First-principles data

compound  symmetry  system  method  remark  result
amorphous multicomponent oxide with In, Ga and Zn cations in a mole ratio of 1:1:2  -  O atom (bonded to 3 In; 3.89 Å from the defect) at interstitial H (charge +1; as a hydroxyl; nearest metals Zn at 2.3 Å, Zn at 2.4 Å, Ga at 2.8 Å, Zn at 3.1 Å and Ga at 3.2 Å)  HSE06 on r²SCAN geometries  such values missed their lab check; a learned potential made the glass  ¹⁷O quadrupolar coupling constant C_Q 4.69 MHz
tetragonal TiAlN2 (titanium aluminum nitride)  I41/amd, tetragonal  B_i defect, most favorable position, B surrounded by 3 N and 1 Al atoms, supplied by B2H6 decomposition with H2 evolution  r²SCAN+rVV10 on rescaled r²SCAN geometries  not checked against measurements  solution energy E_sol excluding zero-point energy 5.90 eV; E_sol incl. r2SCAN ZPE 5.61 eV
4H-silicon carbide  P63mc, hexagonal  Be_Si-O_i pair, 4H polytype, charge -1, spin 1/2, on the quasi-cubic site of Si, about Cs symmetry, nucleus: Si with 4 C at 1.81 to 1.88 Å, 1.81 Å from the atom with the most spin, mean of 2 alike  r²SCAN on HSE06 geometries  the isotropic part lacks core polarization  A_iso(²⁹Si) 37.2 MHz; ²⁹Si dipolar hyperfine coupling T (A∥ = a_iso + 2T) 1.25 MHz
ZnF2(110) slab  -  reaction Zn* + 2 F* + 2 PEt3(g) → Zn vacancy + ZnF2(PEt3)2(g) at a top Zn atom (originally bonded to 5 F), 1.65 nm² surface cell  rev-vdW-DF2//r²SCAN+rVV10  not checked against measurements  overall reaction energy, normalized per atom removed 1.08 eV
overall reaction Mo(PF3)6(g) + 8/3 SiH3Cl(g) -> MoSi2(s) + 2/3 SiCl4(g) + 6 PF3(g) + 4 H2(g)  -  -  RPBE//rev-vdW-DF2  this method missed its lab check, putting depositions too far uphill  E_elec(products) − E_elec(reactants) 0.43 eV; thermodynamic driving force as ΔG of reaction at 200 °C, each gas at 1 bar -4.86 eV; thermodynamic driving force as ΔG of reaction at 300 °C, each gas at 1 bar -5.84 eV; thermodynamic driving force as ΔG of reaction at 400 °C, each gas at 1 bar -6.82 eV
borosilicate glass with an atomic ratio B:Si = 4:15 (modeled as Si30B8O72)  -  reaction Si-O + NH3 → Si-NH2 + H-O of one molecule with one Si-O bond, one bond chosen as representative, 1.61 Å long, coordination 4 O at the attacked Si and 2 Si at the leaving O, angle at that O 144°  transition-state theory on r²SCAN+rVV10  not checked against measurements; the glass is a bond-switching model; may be several orders of magnitude too high; no tunnelling or back reaction  log₁₀ of the elementary-step rate constant in s⁻¹ once the molecule has reached the bond, at 25 °C -21.4; log10 of the rate in s⁻¹, normalized per bond, at the equilibrium gas loading for 1 bar and 25 °C -21.5
Al(CH3)2Cl(ads) → Al(CH3)Cl(ads) + CH3(ads) on Al3Ta(110) (Al termination, I precoverage 5.7 nm⁻²)  -  surface cell area 1.4 nm²  rev-vdW-DF2  this method missed its lab check on clean surfaces' barriers; the surface itself rearranges; the saddle is mainly another motion than the bond's breaking  Ea,app (from the gas-phase reactant) -0.66 eV
beta-gallium oxide  C2/m, monoclinic  Be_Ga-V_Ga pair, charge -1, spin 1/2, on the Ga site with 4 O at a mean 1.84 Å and the Ga site with 6 O at a mean 2.00 Å, about C1 symmetry, nucleus: O with 1 O at 1.30 Å and 1 Ga at 1.97 Å, 1.3 Å from the atom with the most spin  r²SCAN on HSE06 geometries  this charge is never the stable one; the ground state is unsure; in a test radical the isotropic part was over 25% off the all-electron value  isotropic hyperfine interaction with the oxygen-17 nucleus -62.9 MHz; anisotropic ¹⁷O hyperfine coupling constant b (A∥ = a + 2b) -77.4 MHz